TiN (Fm-3m), free-standing 1.06 nm thick (100) film, 5 atomic layers, with 5.6 O atoms/nm² adsorbed in an ordered layer on the top face by r²SCAN (remark: not checked against measurements; partly reconstructed from the ideal cut) -> surface binding energy per adsorbed O atom with respect to ½ O2 (negative if favourable, not ZPE-corrected) -2.78 eV